Simulation summary

With r2SCAN on r2SCAN+rVV10 geometries, we obtain for a Cl atom (bonded to Mo, and to Si of the surface) of intact adsorbed MoO2Cl2 on bare CoSi2(111), ending in a Si-Co-Si trilayer (coverage 0.91 per nm²) (remark: partly dissociated, with a bond stretched by over 18%) a ground-state Bader charge of Cl of -0.69 e, a net Bader charge of the core-ionized chlorine atom, core-hole charge included of -0.06 e and an increase in the adsorbate's Bader electron population with the core hole (an overestimate of the charge transfer) of 0.55.
Calculations on the reaction Al-O + NH3 → Al-NH2 + H-O of one molecule with one Al-O bond in vitreous HfAl₂O₅ (at a representative 1.79 Å Al–O bond, with the attacked Al coordinated by 4 O, and the leaving O by 1 Al and 2 Hf at 120° and 128° to that bond) with r2SCAN on r2SCAN+rVV10 geometries (remark: barely checked against measurements; a learned potential made the glass; other bonds change too; probably about 0.2 eV too low, to judge by coupled cluster on molecules; the search is unsure in glasses with a metal; the attacked bond doesn't fully break; a higher saddle may lie on the way) yield a reaction barrier measured from the free molecule and the empty glass of 2.94 eV.
With r2SCAN+rVV10//rev-vdW-DF2, we obtain for the reaction Ta((CH3)3CN)(N(CH3)2)3(g) + 2 SiH3N(CH3)2(g) → TaSi2(s) + CH3C(CH2)CH3(g) + 4 CH3NCH2(g) + 2 HCN(g) + 15/2 H2(g) (remark: this method missed its lab check, putting depositions too far uphill) a ZPE-uncorrected reaction energy (electronic energies only) of 10.44 eV, a reaction free energy ΔG(T = 200 °C, pi = 1 bar for each gas) of 1.45 eV, a reaction free energy ΔG(T = 300 °C, pi = 1 bar for each gas) of -0.10 eV and a reaction free energy ΔG(T = 400 °C, pi = 1 bar for each gas) of -1.67 eV.
Calculations on wurtzite-type Al₀.₆₇Sc₀.₃₃N with lanthanum substituted on 16.7% of the cation sites ((0001) film, equibiaxial strain +3%, one SQS realization (Al₂₄Sc₁₆La₈N₄₈), lowest unconstrained path found for polarization switching in 48 f.u.) with r2SCAN+rVV10 (remark: not checked against measurements) yield a barrier height for polarization switching of 23.5 meV per formula unit.